At the PET-OMAD-S (machine-learned potential) level, MgCd2ZnTe4 (P3m1) shows a formation energy per atom of -0.48 eV atom⁻¹.
At the PBEsol level, Hf3GaC (Cmcm) shows a formation energy per atom of -0.73 eV atom⁻¹.
At the HSE06 level, CrB-type BTa (remark: doubtful: it includes the strain energy of another functional's geometry) shows a formation energy per atom of -0.94 eV atom⁻¹.
According to r²SCAN, Ni2CuAl4 (C2/m) has a formation energy per atom of -0.27 eV atom⁻¹.
At the MS-B86bl level, MoPbO2 (P3m1) (remark: doubtful: it includes the strain energy of another functional's geometry) shows a formation energy per atom of -0.91 eV atom⁻¹.
According to PET-OMat-S (machine-learned potential), CoPt6Sn (P4/mmm) has a formation energy per atom of -0.19 eV atom⁻¹.
According to PBEsol, BaMnO8Sb2 (C2/m) has a formation energy per atom of -1.67 eV atom⁻¹.
According to PET-OMAD-S (machine-learned potential), Ga5Al2As3Sb4 (R3m) has a formation energy per atom of -0.18 eV atom⁻¹.